Calculations on InNi6Y12 (space group #204) with DFT-r2SCAN yield an electric field gradient V_zz at In of 0.00 ×10²¹ V/m².
Calculations on Mg2KRb2F7 (space group #139) with DFT-r2SCAN yield an electric field gradient V_zz at Rb of 0.57 ×10²¹ V/m², a (V_xx − V_yy)/V_zz at the Rb site of 0.00, a Rb quadrupolar coupling magnitude of 1.83 MHz, a highest nuclear quadrupole resonance frequency of rubidium of 0.916 MHz, an electric field gradient V_zz at K of 0.027 ×10²¹ V/m² and a (V_xx − V_yy)/V_zz at the K site of 0.00.
Calculations on K5SbO4F2 (space group #38) with DFT-r2SCAN yield an electric field gradient V_zz at Sb of -1.64 ×10²¹ V/m², a (V_xx − V_yy)/V_zz at the Sb site of 0.02, a Sb quadrupolar coupling magnitude of 21.5 MHz, a highest nuclear quadrupole resonance frequency of antimony of 6.46 MHz, an electric field gradient V_zz at F of -1.14 ×10²¹ V/m² and a (V_xx − V_yy)/V_zz at the F site of 0.63.
Calculations on CaNiAs2 (space group I4/mmm) with DFT-r2SCAN yield an electric field gradient V_zz at Ca of -0.46 ×10²¹ V/m², a (V_xx − V_yy)/V_zz at the Ca site of 0.00, a Ca quadrupolar coupling magnitude of 0.453 MHz, a highest nuclear quadrupole resonance frequency of calcium of 0.097 MHz, an electric field gradient V_zz at Ni of 1.84 ×10²¹ V/m² and a (V_xx − V_yy)/V_zz at the Ni site of 0.00.
With DFT-r2SCAN, we obtain for PdRhCo4 (space group #216) an electric field gradient V_zz at Co of -5.75 ×10²¹ V/m², a (V_xx − V_yy)/V_zz at the Co site of 0.00, a Co quadrupolar coupling magnitude of 58.4 MHz, a highest nuclear quadrupole resonance frequency of cobalt of 12.5 MHz, an electric field gradient V_zz at Rh of 0.00 ×10²¹ V/m² and an electric field gradient V_zz at Pd of 0.00 ×10²¹ V/m².
With DFT-r2SCAN, we obtain for Al5CoNb (space group #123) an electric field gradient V_zz at Nb of -4.64 ×10²¹ V/m², a (V_xx − V_yy)/V_zz at the Nb site of 0.00, a Nb quadrupolar coupling magnitude of 35.9 MHz, a highest nuclear quadrupole resonance frequency of niobium of 5.98 MHz, an electric field gradient V_zz at Co of 2.99 ×10²¹ V/m² and a (V_xx − V_yy)/V_zz at the Co site of 0.00.
With r²SCAN+rVV10, we obtain for CH5S (space group #9) an electric field gradient V_zz at C of 0.05 ×10²¹ V/m², a (V_xx − V_yy)/V_zz at the C site of 0.36, an electric field gradient V_zz at S of -25.5 ×10²¹ V/m², a (V_xx − V_yy)/V_zz at the S site of 0.50, a S quadrupolar coupling magnitude of 42.7 MHz and a highest nuclear quadrupole resonance frequency of sulfur of 22.3 MHz.
Calculations on MnMg14LiO16 (space group #47) with r²SCAN+U yield an electric field gradient V_zz at Li of 0.25 ×10²¹ V/m², a (V_xx − V_yy)/V_zz at the Li site of 0.37, a Li quadrupolar coupling magnitude of 0.237 MHz, a highest nuclear quadrupole resonance frequency of lithium of 0.121 MHz, an electric field gradient V_zz at Mn of 3.53 ×10²¹ V/m² and a (V_xx − V_yy)/V_zz at the Mn site of 0.34.
With DFT-r2SCAN, we obtain for CsH2PO2 (space group #62) an electric field gradient V_zz at Cs of 3.75 ×10²¹ V/m², a (V_xx − V_yy)/V_zz at the Cs site of 0.64, a Cs quadrupolar coupling magnitude of 0.311 MHz, a highest nuclear quadrupole resonance frequency of cesium of 0.064 MHz, an electric field gradient V_zz at P of -2.24 ×10²¹ V/m² and a (V_xx − V_yy)/V_zz at the P site of 0.32.
Calculations on ScYSi2 (space group #38) with DFT-r2SCAN yield an electric field gradient V_zz at Y of -1.91 ×10²¹ V/m², a (V_xx − V_yy)/V_zz at the Y site of 0.49, an electric field gradient V_zz at Sc of -0.45 ×10²¹ V/m², a (V_xx − V_yy)/V_zz at the Sc site of 0.70, a Sc quadrupolar coupling magnitude of 2.42 MHz and a highest nuclear quadrupole resonance frequency of scandium of 0.492 MHz.
Calculations on UHgCsBr6 (space group #163) with r²SCAN+U yield an electric field gradient V_zz at Cs of 2.40 ×10²¹ V/m², a (V_xx − V_yy)/V_zz at the Cs site of 0.00, a Cs quadrupolar coupling magnitude of 0.199 MHz, a highest nuclear quadrupole resonance frequency of cesium of 0.043 MHz, an electric field gradient V_zz at Br of 11.9 ×10²¹ V/m² and a (V_xx − V_yy)/V_zz at the Br site of 0.34.
With r²SCAN+rVV10, we obtain for HfTl2Br2Cl4 (space group #12) an electric field gradient V_zz at Br of 9.11 ×10²¹ V/m², a (V_xx − V_yy)/V_zz at the Br site of 0.02, a Br quadrupolar coupling magnitude of 68.0 MHz, a highest nuclear quadrupole resonance frequency of bromine of 34.0 MHz, an electric field gradient V_zz at Cl of 3.78 ×10²¹ V/m² and a (V_xx − V_yy)/V_zz at the Cl site of 0.20.